Computed values

HSE run on diamond cubic silicon, bismuth substitutional paired with a tin substitutional finished: net spin moment (charge +1) = 0 μB
HSE run on m-hafnium oxide, carbon substituting for oxygen paired with nitrogen substituting for oxygen (remark: C_O–N_O(+7) may not be converged; a level of C_O–N_O may be missing) finished: net spin moment (charge +7) = 0 μB
HSE run on alpha-Al2O3 (space group R-3c), interstitial H next to interstitial H (remark: a lower state of H_i–H_i(+3) may be missing) finished: net spin moment (charge +3) = 1 μB
HSE run on wurtzite gallium nitride (space group P63mc, No. 186), lithium substituting for gallium paired with zinc substituting for gallium (remark: the host may rearrange around Li_Ga–Zn_Ga(+1); a lower state of Li_Ga–Zn_Ga(+1) may be missing) finished: net spin moment (charge +1) = 2 μB
HSE run on β-gallium oxide, calcium substituting for gallium paired with tin substituting for gallium finished: net spin moment (charge +1) = 1 μB, net spin moment (charge 0) = 0 μB
HSE run on 4H-silicon carbide, carbon-on-silicon antisite defect paired with a carbon-on-silicon antisite defect finished: net spin moment (charge +2) = 0 μB, net spin moment (charge +1) = 1 μB, net spin moment (charge 0) = 0 μB
HSE run on HfZrO4 (HZO) (space group Pc, No. 7), aluminum substituting for zirconium paired with lanthanum substituting for hafnium, chemically ordered alloy (remark: the host may rearrange around Al_Zr–La_Hf(+2)) finished: net spin moment (charge +2) = 2 μB
HSE run on α-quartz silica (space group P3221, No. 154), oxygen vacancy paired with interstitial hydrogen (remark: v_O–H_i(+3) is lower with its parts further apart; v_O–H_i(+3) may not be converged) finished: net spin moment (charge +3) = 0 μB
HSE run on monoclinic zirconia (space group P21/c, No. 14), calcium substituting for zirconium paired with silicon substituting for zirconium (remark: some electrons of Ca_Zr–Si_Zr(-3) may be the host's own) finished: net spin moment (charge -3) = 1 μB